Simulation summary

According to ωB97M(2) with measured sublimation enthalpies, the reaction Ru(tmm)(CO)3(g) → Ru(s) + 2 C2H2(g) + 3 CO(g) + H2(g) (tmm: trimethylenemethane) (remark: the same calculation in ωB97M-V missed its lab check) has a reaction enthalpy ΔH at T = 298 K of 5.89 eV.
At the ωB97M-V with measured sublimation enthalpies level, the reaction 3 MoO2I2(g) → Mo(s) + 2 MoOI3(g) + 2 O2(g) (remark: this method missed its lab check) shows a reaction enthalpy ΔH at T = 298 K of 7.72 eV.